DFT results

Formula; Space group; System; Functional; Remark; Result
pseudomorphic Nb on bare cubic TaN(100); -; 1 monolayer; r2SCAN+rVV10; "depends on the slab's thickness, as the crystal is unstable; a soft, vacancy-free slab, unlike the real crystal; the slab's layers can slide, which moves energies by 0.2 eV"; "WF 4.34 eV; shortest distance between the first layer and substrate N atoms 2.15 Å; Bader partial charge per atom in the first layer 0.35 e; top-layer spin magnetic moment per atom (Hirshfeld, absolute value) 0.20 Bohr magnetons; top-layer d-band centroid relative to the Fermi energy 0.55 eV"
adlayer of Cp on Si-terminated IrSi(011) (axes b < a < c); -; 1.57 nm² surface supercell; rev-vdW-DF2; -; "φ (coverage 0.6 nm⁻²) 4.70 eV; mean Bader charge per adsorbate at 0.6 per nm² -1.14 e; φ (coverage 1.3 nm⁻²) 4.55 eV; mean Bader charge per adsorbate at 1.3 per nm² -1.17 e; φ (coverage 1.9 nm⁻²) 4.43 eV; mean Bader charge per adsorbate at 1.9 per nm² -1.19 e"
H-adsorbed TiN(100) (θ = 22.4 H/nm², initially adsorbate-free surface); -; surface unit cell of 0.71 nm²; r2SCAN+rVV10; a rebuilt layer, which a real surface needn't reach; "WF 2.48 eV; work function change relative to the unmodified surface -0.32 eV"
Rh; Fm-3m, #225; free-standing 2.29 nm thick (110) film, 17-layer slab; PBEsol on rescaled r2SCAN geometries; this method missed its lab check on elements' work functions; work function Φ 4.70 eV
Ag; Fm-3m, #225; free-standing 1.32 nm diameter [110] nanowire, 23 atoms per unit cell; PBEsol on rescaled r2SCAN geometries; this method missed its lab check on elements' work functions; work function Φ 4.42 eV
Ir lattice-matched in-plane to an Fe(100) substrate; -; 1 ML; r2SCAN+rVV10; -; "WF 4.92 eV; shortest distance between the first layer and substrate Fe atoms 2.49 Å; Bader partial charge per atom in the first layer -0.53 e; top-layer spin magnetic moment per atom (Hirshfeld, absolute value) 0.96 Bohr magnetons; top-layer d-band centroid relative to the Fermi energy -1.85 eV"
pseudomorphic V on monolayer MoS2; -; 1 monolayer; r2SCAN+rVV10; -; "WF 3.87 eV; shortest distance between the first layer and substrate S atoms 2.30 Å; Bader partial charge per atom in the first layer 0.74 e; top-layer spin magnetic moment per atom (Hirshfeld, absolute value) 2.21 Bohr magnetons; top-layer d-band centroid relative to the Fermi energy 0.34 eV"
free-standing graphene with a divacancy whose 4 rim atoms each carry one H; -; laterally periodic 74-atom layer; r2SCAN+rVV10; -; work function 4.27 eV
Rh lattice-matched in-plane to an Ir(100) substrate; -; 2-layer film; r2SCAN+rVV10; -; "WF 5.18 eV; shortest distance between the first layer and substrate Ir atoms 2.70 Å; Bader partial charge per atom in the first layer 0.11 e; top-layer spin magnetic moment per atom (Hirshfeld, absolute value) 0.00 Bohr magnetons; top-layer d-band centroid relative to the Fermi energy -1.70 eV"
an adlayer of CH3C on Mo/Si-terminated tetragonal MoSi2(110); -; 1.25 nm² cell; rev-vdW-DF2; -; "φ (coverage 0.8 nm⁻²) 4.33 eV; mean Bader charge per adsorbate at 0.8 per nm² -1.62 e; φ (coverage 3.2 nm⁻²) 4.05 eV; mean Bader charge per adsorbate at 3.2 per nm² -1.65 e; φ (coverage 5.6 nm⁻²) 4.06 eV; mean Bader charge per adsorbate at 5.6 per nm² -1.62 e"
initially unpassivated iridium (111) surface with hydrogen adsorbed to an areal density of 3.9 atoms/nm²; -; surface unit cell of 0.76 nm²; r2SCAN+rVV10; this method missed its lab check on level shifts; "WF 5.56 eV; work function change relative to the unmodified surface -0.09 eV"
Cu; Fm-3m, #225; free-standing 4.95 nm thick (111) film, 24-layer slab; r2SCAN meta-GGA; this method missed its lab check on elements' work functions; work function Φ 4.83 eV
Sc/Si-terminated ScSi(010) surface with a layer of adsorbed NO (lattice parameters c < a < b); -; 1.16 nm² surface supercell; rev-vdW-DF2; "the surface itself rearranges; the program warned about an electronic state"; "φ (coverage 3.4 nm⁻²) 4.29 eV; mean Bader charge per adsorbate at 3.4 per nm² -1.86 e"
V lattice-matched in-plane to an Pt(110) substrate; -; 2-layer film; r2SCAN+rVV10; the slab's magnetism may be an artefact; "WF 3.76 eV; shortest distance between the first layer and substrate Pt atoms 2.62 Å; Bader partial charge per atom in the first layer 0.72 e; top-layer spin magnetic moment per atom (Hirshfeld, absolute value) 2.41 Bohr magnetons; top-layer d-band centroid relative to the Fermi energy 0.89 eV"
Ta; Im-3m, #229; free-standing 1.33 nm diameter [110] nanowire, 36 atoms per unit cell; PBEsol on rescaled r2SCAN geometries; this method missed its lab check on elements' work functions; work function Φ 3.88 eV
nickel (111) substrate carrying an adsorbed layer of atomic chlorine; -; 0.85 nm² surface supercell; rev-vdW-DF2; -; "φ (coverage 9.4 nm⁻²) 5.65 eV; mean Bader charge per adsorbate at 9.4 per nm² -0.42 e; φ (coverage 10.6 nm⁻²) 6.02 eV; mean Bader charge per adsorbate at 10.6 per nm² -0.39 e; φ (coverage 13.0 nm⁻²) 6.38 eV; mean Bader charge per adsorbate at 13.0 per nm² -0.33 e"
acac adlayer on Ni/Si-terminated NiSi(111); -; 1.16 nm² cell, acac: acetylacetonate; rev-vdW-DF2; "the surface itself rearranges; a forced packing, past saturation"; "φ (coverage 5.2 nm⁻²) 4.36 eV; mean Bader charge per adsorbate at 5.2 per nm² -1.46 e"
initially bare Pd(110), after adsorbing 7.0 Cl per nm²; -; 0.86 nm² cell; RPBE//r2SCAN+rVV10; "its electronic state is in doubt; r2SCAN+rVV10 missed its lab check on level shifts; r2SCAN+rVV10's magnetism here may be an artefact"; "WF 5.68 eV; work function change relative to the unmodified surface 1.12 eV"
clean W(110); -; full inhibitor layer of phenol (bound by phenol → C6H5O* + ½ H2), lateral cell area 1.48 nm², 2.7 molecules per square nanometre; r2SCAN+rVV10; -; electron work function 3.66 eV
SiH3 adlayer on the Mo(321) surface; -; 1.11 nm² surface supercell; rev-vdW-DF2; -; "φ (coverage 0.9 nm⁻²) 4.53 eV; mean Bader charge per adsorbate at 0.9 per nm² -0.60 e; φ (coverage 2.7 nm⁻²) 4.65 eV; mean Bader charge per adsorbate at 2.7 per nm² -0.61 e; φ (coverage 7.2 nm⁻²) 4.71 eV; mean Bader charge per adsorbate at 7.2 per nm² -0.38 e"
Al; Fm-3m, #225; free-standing 0.4 nm thick (100) film, 2-layer slab; RPBE on rescaled r2SCAN geometries; this method missed its lab check on elements' work functions; work function Φ 4.36 eV
SiH adsorbed on Si-terminated tetragonal WSi2(112); -; 1.24 nm² surface supercell; rev-vdW-DF2; "the surface itself rearranges; lies above a mixture of thinner and denser layers in rev-vdW-DF2; may be far too high, as forms that rebuild the surface were set aside"; "φ (coverage 7.2 nm⁻²) 4.29 eV; mean Bader charge per adsorbate at 7.2 per nm² -0.02 e"
Pt-Al compound PtAl; P213, #198; free-standing 0.84 nm thick (111) film, 12-atomic-layer slab, asymmetrically terminated, top ending in Pt and truncated 0.87 Å above the next Al layer; PBEsol on rescaled r2SCAN geometries; this method missed its lab check on elements' work functions; (Φ_top + Φ_bottom)/2 4.72 eV
Al-Sc compound Al3Sc; Pm-3m, #221; free-standing 0.47 nm thick (111) film, 2-layer slab; r2SCAN meta-GGA; this method missed its lab check on elements' work functions; work function Φ 4.09 eV